Task: estimate the PBEsol result for MoW2Rh5 [Amm2, No. 38].
Answer: polycrystalline P-wave velocity 6.067 km s⁻¹, polycrystalline transverse sound velocity 3.364 km s⁻¹ and Debye characteristic temperature from elastic data 461.7 K

Task: estimate the PET-OMat-S (machine-learned potential) result for NaLaAuSb [F-43m].
Answer: polycrystalline P-wave velocity 3.080 km s⁻¹, polycrystalline transverse sound velocity 1.558 km s⁻¹ and Debye characteristic temperature from elastic data 173.0 K

Q: What does PBEsol give for Cd2Ge2AsP3 [C2]?
A: The polycrystalline P-wave velocity is 4.877 km s⁻¹, the polycrystalline transverse sound velocity is 2.667 km s⁻¹ and the Debye characteristic temperature from elastic data is 312.3 K.

Q: What does SevenNet-0 (machine-learned potential) give for NiSn2 [Fm-3m, No. 225]?
A: The polycrystalline P-wave velocity is 3.598 km s⁻¹, the polycrystalline transverse sound velocity is 1.532 km s⁻¹ and the Debye characteristic temperature from elastic data is 187.5 K.

Q: What does PBEsol give for La4Pt2Si5Ge [Fmm2, No. 42]?
A: The polycrystalline P-wave velocity is 4.822 km s⁻¹, the polycrystalline transverse sound velocity is 2.716 km s⁻¹ and the Debye characteristic temperature from elastic data is 323.5 K.

Task: estimate the PET-OMAD-S (machine-learned potential) result for HfZn3 [Pm-3m, No. 221].
Answer: polycrystalline P-wave velocity 3.826 km s⁻¹, polycrystalline transverse sound velocity 2.280 km s⁻¹ and Debye characteristic temperature from elastic data 299.2 K

Task: estimate the PBEsol result for TiV2Rh9 [P-3m1, No. 164].
Answer: polycrystalline P-wave velocity 6.719 km s⁻¹, polycrystalline transverse sound velocity 3.877 km s⁻¹ and Debye characteristic temperature from elastic data 539.7 K

Task: estimate the PBEsol result for ordered Nb3Mo0.5W1.5 [Amm2, No. 38].
Answer: polycrystalline P-wave velocity 5.201 km s⁻¹, polycrystalline transverse sound velocity 2.445 km s⁻¹ and Debye characteristic temperature from elastic data 321.0 K